Computed values

With hybrid DFT (HSE06), we obtain for AgCu7 [P4/mmm] a softest optical mode frequency at q = 0 (negative if unstable) of 63.46 cm⁻¹.

Calculations on Ba4Pb2BiAsSb2 [Pm, #6] with DFT (r2SCAN) yield a softest optical mode frequency at q = 0 (negative if unstable) of 24.70 cm⁻¹.

With DFT (r2SCAN), we obtain for wurtzite MgTe a softest optical mode frequency at q = 0 (negative if unstable) of 41.85 cm⁻¹, a lattice thermal conductivity at 300 K, averaged over x, y and z of 16.18 W/mK, a basal-plane (⊥ c) lattice thermal conductivity at T = 300 K of 15.19 W/mK, a phonon thermal conductivity along the c-axis at 300 K of 18.15 W/mK and a Tr(κ_L)/3 at 300 K with zero isotopic mass variance of 17.10 W/mK.

With DFT (r2SCAN), we obtain for ordered Cd0.4Hg0.4Zn0.2Te [R3m, #160] a softest optical mode frequency at q = 0 (negative if unstable) of 17.22 cm⁻¹, a lattice thermal conductivity at 300 K, averaged over x, y and z of 1.272 W/mK, a basal-plane (⊥ c) lattice thermal conductivity at T = 300 K of 1.472 W/mK and a Tr(κ_L)/3 at 300 K with zero isotopic mass variance of 1.280 W/mK.

Calculations on Sr2Li2SiGe [P4mm] with DFT (r2SCAN) yield a softest optical mode frequency at q = 0 (negative if unstable) of 95.25 cm⁻¹.

With DFT (r2SCAN), we obtain for ordered SrCdSi0.5Ge0.5 [P4mm, #99] a softest optical mode frequency at q = 0 (negative if unstable) of 81.70 cm⁻¹.

Calculations on SeOF2 [Pca21] (at 2 GPa) with rVV10 yield a softest optical mode frequency at q = 0 (negative if unstable) of 39.33 cm⁻¹.

Calculations on ZnIn2GeO6 [P-3m1] (on the lattice of ZnGa2GeO6) with rVV10 yield a softest optical mode frequency at q = 0 (negative if unstable) of -53.51 cm⁻¹.